First-principles data

kesterite Cu2ZnGeTe4, -1.5% (001) biaxial strain
functional: DFT (r2SCAN)
strain energy per atom: 2.922 meV atom⁻¹
average of the two in-plane principal stresses (tension taken as positive): -1.167 GPa

rock-salt TaC (Fm-3m), +4.5% uniaxial strain along [110]
functional: OFR2
remark: doubtful
strain energy per atom: 29.61 meV atom⁻¹